Computed values

Mg2O8Pt3(0001) surface (R-3m), film thickness 9.7 Å
functional: GGA-PBEsol
mean NN distance: 2.012 Å
vertical distance between the film's topmost and bottommost nuclei: 7.074 Å
shortest nearest-neighbor distance: 1.946 Å

SeTeW (Pnnm), 2D sheet, number of layers: 2
functional: rev-vdW-DF2
E_vac − E_VBM: 4.98 eV

Ge5Si (I-4m2)
functional: GGA-PBE
calculated energy gap: 0.39 eV

CoNi3GeSi3 (Pm)
functional: GGA-PBEsol
D(E) averaged from about 0.4 eV below to about 0.4 eV above EF: 0.305 states/eV per atom

NZr2(001) surface (P42/mnm), film thickness 8.2 Å
functional: r²SCAN
mean NN distance: 2.171 Å
vertical distance between the film's topmost and bottommost nuclei: 6.391 Å
shortest nearest-neighbor distance: 2.071 Å

B3AlP4 (P-4m2), Se substituting for P (next to 4 B), 12.5% Se
functional: mBJ
calculated largest gap near EF: 0.427 eV
calculated HOMO-LUMO energy gap ΔEHL: 0.000 eV

MoNbW(010) surface (Fmm2), film thickness 4.6 Å
functional: GGA-PBEsol
D(E) averaged from about 0.2 eV below to about 0.2 eV above EF: 1.085 states/eV per atom

MgGeO3 (C2/m)
functional: GGA-PBE
average electron effective mass: 0.30 m_e